Calculated properties

SevenNet-l3i5 (machine-learned potential) predicts that tetragonal ZrBrCl [#129] has an enthalpy of formation of -0.9 eV per atom.